Computed values

| crystal | symmetry | functional | lowest zone-centre optic mode frequency (negative when imaginary) [cm^-1] |
|---|---|---|---|
| Rb₄IrAuC₄ | P3̄m1 | MACE-MPA-0 (machine-learned potential) | 35.47 |
| NbWS2Te2 | P3m1 | PBE+D3(BJ) | 26.08 |